Ru (0001), bare, reaction Hf(NMe2)4 → Hf(NMe2)3* + NMe2* (Hf(NMe2)4 = tetrakis(dimethylamido)hafnium) at a full inhibitor layer of acetic acid (bound by AcOH → C2H3O2* + ½ H2; 7.6 per nm²), at a gas pressure of 10 Pa, in a 1.57 nm² simulation cell; transition-state theory on r2SCAN+rVV10 (remark: not checked against measurements; from a constrained structure, not a true saddle; the inhibitors move aside, over an unknown barrier; with estimated vibrations); base-10 logarithm of the Arrhenius A factor for reaction from the adsorbed precursor state in s⁻¹ at 250 °C: 8.6; log10 of the rate constant from the adsorbed state in s⁻¹ at 250 °C: -37.9